Computed values

When platinum iridium telluride (PtIr₂Te₆) (C2/m, no. 12) is calculated with r2SCAN+rVV10, the mean interband ε2 from 800 to 2500 nm is 20.

We ran r2SCAN+rVV10 shifted to the HSE06 gap on mercury cadmium selenide (HgCd₃Se₄) (P4̄3m, no. 215) and found that its direct absorption at 589 nm is 7.9 per μm and its efficiency of an ideal solar cell 0.5 μm thick by direct absorption is 31.1 %.

We ran r2SCAN+rVV10 on C₁₀H₁₂MnN₂O₆ (C2/c, no. 15) and found that its bulk modulus is 26 GPa.

We ran r2SCAN shifted to the HSE06 gap on barium rhodium plutonium oxide (BaRhPuO₆) (P3̄1c, no. 163) and found that its refractive index at 589 nm (across c) is 2.73 and its refractive index at 589 nm (along c) is 2.31.

When the Ti-Ga-Sn compound Ti₄Ga₅Sn (P4/m, no. 83) is calculated with r²SCAN, the nearest neighbours (Ti–Ga) is 2.62 Å, the nearest neighbours (Ga–Ga) is 2.66 Å and the nearest neighbours (Ga–Sn) is 2.83 Å.

When CaTiP₂O₈ (C2/m, no. 12) is calculated with r²SCAN, the gap slope with pressure is 16.8 meV/GPa, the computed gap slope with log volume is -1.19 eV, the computed least direct gap slope with log volume is -1.19 eV and the hydrostatic bulk modulus is 70.8 GPa.

When zirconium tin sulfide (ZrSnS₂) (P6₃/mmc, no. 194) is calculated with r²SCAN, the mean Bader basin volume (Zr) is 13.5 Å³, the mean Bader basin volume (Sn) is 30.5 Å³ and the mean Bader basin volume (S) is 25.3 Å³.

We ran r2SCAN+rVV10 on C₁₅H₁₂N₄O₄ (P1̄, no. 2) and found that its formation energy is -0.26 eV per atom.